First-principles data

With r²SCAN+rVV10, we obtain for the reaction Ge-H* + B2H6 → Ge-B2H5* + H2 on Ge(100)-(2×1) with H-Ge-Ge-H surface dimers (one H per dimer atom) (simulation cell cross-section 1.28 nm²) (remark: this method missed its lab check on barriers; a higher saddle may lie on the way; other bonds change too; the saddle may be that of another motion) an activation energy from the adsorbed state of 1.27 eV and a transition-state energy relative to the separated reactants of 1.07 eV.
Calculations on the reaction Ge-H* + PH2(tBu) → Ge-PH2* + isobutane (PH2(tBu) = (tert-butyl)phosphine) on H-covered Si₀.₅Ge₀.₅(100)-(2×1) in which both atoms of every dimer carry one H each (simulation cell cross-section 1.22 nm²) with HSE06-D3(BJ)//r²SCAN+rVV10 (remark: r2SCAN+rVV10 missed its lab check on barriers; a lower path may exist; a structure isn't fully relaxed; one random arrangement of the alloy) yield an activation energy from the adsorbed state of 3.04 eV and a transition-state energy relative to the separated reactants of 2.55 eV.